DFT results

When Zn6S3Se2Te (No. 115) is calculated with LDA (remark: doubtful), the hole mass (harmonic mean over directions) is 0.455 m_e.

We ran r2SCAN on Sr2Al3Ga5S14 (strontium aluminum gallium sulfide) (No. 1) (remark: doubtful) and found that its hole mass (harmonic mean over directions) is 1.169 m_e.

We ran vdW-DF3-opt2 on SnCdAgNaS4 (No. 82) (remark: doubtful) and found that its hole mass (harmonic mean over directions) is 0.488 m_e.

We ran TASK on Zn3Pb3Se5Te (P3m1) and found that its hole mass (harmonic mean over directions) is 0.589 m_e.

When Te4As3PSe2 (No. 8) is calculated with SCAN+rVV10, the hole mass (harmonic mean over directions) is 0.266 m_e.

When YLu2TaO7 (yttrium lutetium tantalum oxide) (No. 63) is calculated with HSE06, the hole mass (harmonic mean over directions) is 1.456 m_e.

We ran r2SCAN+rVV10 on Ti2SnS6 (titanium tin sulfide) (No. 164) and found that its hole mass (harmonic mean over directions) is 0.261 m_e.

When CsScS2 (cesium scandium sulfide) (No. 166) is calculated with PBEsol, the hole mass (harmonic mean over directions) is 0.486 m_e, the shear modulus (Hill average) is 31.37 GPa, the Young's modulus (Hill average) is 78.06 GPa, the elastic constant C11 is 90.96 GPa and the elastic constant C12 is 26.27 GPa.

When NaAgTiF6 (sodium silver titanium fluoride) (No. 149) is calculated with BEEF-vdW (remark: doubtful), the hole mass (harmonic mean over directions) is 9.136 m_e.

We ran PBEsol on Mg3BaC4N8 (No. 166) and found that its hole mass (harmonic mean over directions) is 0.894 m_e, its shear modulus (Hill average) is 24.82 GPa, its Young's modulus (Hill average) is 67.65 GPa, its elastic constant C11 is 117.2 GPa, its elastic constant C12 is 42.20 GPa and its elastic constant C13 is 54.94 GPa.

When AuBiW2O8 (gold bismuth tungsten oxide) (No. 82) is calculated with r2SCAN (remark: doubtful: two programs disagree under PBEsol), the hole mass (harmonic mean over directions) is 5.151 m_e.

When YAgS2 (yttrium silver sulfide) (No. 113) is calculated with SCAN+rVV10, the hole mass (harmonic mean over directions) is 0.662 m_e.

When VIn2AsO8 (No. 38) is calculated with optB88-vdW, the hole mass (harmonic mean over directions) is 2.071 m_e.

We ran r2SCAN+D3(BJ) on GaIn3Se3S (No. 8) and found that its hole mass (harmonic mean over directions) is 0.280 m_e.

When Ga5AlN6 (gallium aluminum nitride) (No. 21) is calculated with r2SCAN, the hole mass (harmonic mean over directions) is 0.445 m_e.

We ran OFR2 on BaSrSn2Te4 (P2/m) and found that its hole mass (harmonic mean over directions) is 0.307 m_e.

When LiBa2AgAs2 (lithium barium silver arsenide) (No. 187) is calculated with LDA, the hole mass (harmonic mean over directions) is 0.086 m_e.

When Mg2CaPAs (No. 156) is calculated with GLLB-SC, the hole mass (harmonic mean over directions) is 0.403 m_e.

When Li4BaSb2 (lithium barium antimonide) (No. 166) is calculated with r2SCAN, the hole mass (harmonic mean over directions) is 0.356 m_e.

We ran rev-vdW-DF2 on YRhF6 (R-3) (remark: doubtful: it relaxed to a cell whose proportions differ from the given one's by over 8%) and found that its hole mass (harmonic mean over directions) is 4.303 m_e.

We ran PBEsol on InZnTlI2Br4 (No. 5) and found that its hole mass (harmonic mean over directions) is 0.696 m_e, its shear modulus (Hill average) is 6.31 GPa, its Young's modulus (Hill average) is 16.98 GPa, its Poisson's ratio (Hill average) is 0.346 and its longitudinal speed of sound in a polycrystal is 2.272 km/s.

When Ag3NbSe4 (silver niobium selenide) (No. 215) is calculated with PBEsol, the hole mass (harmonic mean over directions) is 0.593 m_e, the shear modulus (Hill average) is 12.59 GPa, the Young's modulus (Hill average) is 32.56 GPa, the elastic constant C11 is 55.60 GPa and the elastic constant C12 is 11.52 GPa.

When Sc4S2TeSeH4 (No. 12) is calculated with PBEsol, the hole mass (harmonic mean over directions) is 0.149 m_e, the shear modulus (Hill average) is 81.55 GPa, the Young's modulus (Hill average) is 192.4 GPa, the Poisson's ratio (Hill average) is 0.180 and the longitudinal speed of sound in a polycrystal is 6.685 km/s.

When RaLi2GeSe4 (No. 121) is calculated with LDA+SOC, the hole mass (harmonic mean over directions) is 0.824 m_e.

When LiTlI2 (Cmcm) is calculated with r2SCAN+rVV10+SOC, the hole mass (harmonic mean over directions) is 0.481 m_e.

When Cu2InGaTe4 (copper indium gallium telluride) (No. 121) is calculated with r2SCAN+D3(BJ)-ATM, the hole mass (harmonic mean over directions) is 0.128 m_e.

When SnPb4S4Se (No. 166) is calculated with r2SCAN (remark: doubtful), the hole mass (harmonic mean over directions) is 0.121 m_e.

We ran PBEsol on Be4IrAl intermetallic (No. 216) and found that its hole mass (harmonic mean over directions) is 0.285 m_e, its shear modulus (Hill average) is 174.8 GPa, its Young's modulus (Hill average) is 401.3 GPa, its elastic constant C11 is 435.2 GPa and its elastic constant C12 is 67.27 GPa.

We ran r2SCAN+rVV10 on lithium silicofluoride (Li2SiF6) (No. 162) (remark: doubtful) and found that its hole mass (harmonic mean over directions) is 6.415 m_e.

When Cd3BeSe2Te2 (No. 25) is calculated with PBEsol, the hole mass (harmonic mean over directions) is 0.176 m_e, the shear modulus (Hill average) is 17.92 GPa, the Young's modulus (Hill average) is 48.08 GPa, the Poisson's ratio (Hill average) is 0.342 and the longitudinal speed of sound in a polycrystal is 3.626 km/s.

We ran r2SCAN on BiLaO2Se (No. 107) and found that its hole mass (harmonic mean over directions) is 1.103 m_e.

We ran TASK on RbC2N2Br (No. 12) (remark: doubtful) and found that its hole mass (harmonic mean over directions) is 2.695 m_e.